Crystal  System  Method  Remark  ¹⁷O quadrupole coupling C_Q (eQV_zz/h) [MHz]
amorphous InGaZnO4 (a-InGaZnO4)  O atom (bonded to 2 In, 1 Ga and 1 Zn at 1.93 to 2.22 Å), quenched structure 8, no defects  HSE06 on r2SCAN geometries  such values missed their lab check; a learned potential made the glass  -3.09